First-principles data

Y2TiWO8 (C2, No. 5) was studied in G₀W₀@r2SCAN, where its calculated minimum direct gap minus fundamental gap from G0W0, excluding exciton binding equals 0.14 eV.
Within G₀W₀@r2SCAN, Cs2Mo3O10 (C2/c, No. 15) is found to have a calculated minimum direct gap minus fundamental gap from G0W0, excluding exciton binding of 0.09 eV.
Within G₀W₀@r2SCAN, C16H15N3 (P-1, No. 2) is found to have a calculated minimum direct gap minus fundamental gap from G0W0, excluding exciton binding of 0.00 eV.
La2MoO6 (P2_12_12_1, No. 19) was studied in G₀W₀@r2SCAN, where its calculated minimum direct gap minus fundamental gap from G0W0, excluding exciton binding equals 0.00 eV.